DFT results

The V_{Si}-In_{Si} associate in Si (charge -2, spin 1/2, about C2h symmetry, nucleus: Si with 3 Si at 2.34 to 2.38 Å and 1 In at 2.81 Å, 3.76 Å from the atom with the most spin, mean of 2 alike) was studied in DD-PBE0 on HSE06 geometries (remark: rough, as it's sensitive to the k-mesh; the isotropic part lacks core polarization), where its ²⁹Si a_iso equals 22.8 MHz and its anisotropic HF interaction constant b for ²⁹Si (defined by A∥ = a + 2b) equals 0.49 MHz.